Simulation summary

Formula; System; Method; Remark; Result
amorphous SiO₂ surface with OSiMe3 and OH coverages of 2.1 and 2.1 nm⁻², respectively; etch step (*O)3Si(OH) + H2O(g) → (*O)2Si(OH)2 + *OH (H2O breaking the Si-O back bond), at the Si that starts bonded to O at 1.60, O at 1.61, O at 1.62 and O at 1.65 Å, whose 1.65 Å bond breaks, 1.45 nm² cell; r2SCAN+rVV10; "this method missed its lab check on barriers; a higher saddle may lie on the way; one patch of a glass that a learned potential made; one site of one small amorphous model"; "Ea (from the adsorbed state) 1.55 eV; transition-state energy relative to the separated reactants 0.96 eV; reverse activation energy 1.09 eV"
Si(100)(2×1) with two H atoms per dimer (one on each Si); "etch step (*O)2(*SiH)SiF + HF(g) + H2O(g) → (*O)(*SiH)SiF2 + *OH + H2O(g) (HF breaking the Si-O back bond, with H2O as the proton's relay; O inserted in two of its back bonds), 1.18 nm² cell"; HSE06-D3(BJ)//r2SCAN+rVV10 with a CCSD(T) cluster correction; r2SCAN+rVV10 missed its lab check on barriers; "Ea (from the adsorbed state) 0.90 eV; transition-state energy relative to the separated reactants 0.18 eV; activation energy of the reverse reaction starting from the adsorbed products 0.87 eV"